First-principles data

trigonal SiO$_{2}$ in P3$_{1}$21, α-quartz phase, sheared on the (10-11) plane in the [-12-10] direction, remaining stresses relaxed to zero
functional: r2SCAN meta-GGA
remark: the indices depend on the axes' setting, which may be turned 180° about c from the usual one
shortest Si–O bond length at peak stress among bonds present in the unstrained crystal: 1.6 Å
max. Si-O interatomic distance at max. stress (zero-strain neighbor list): 1.68 Å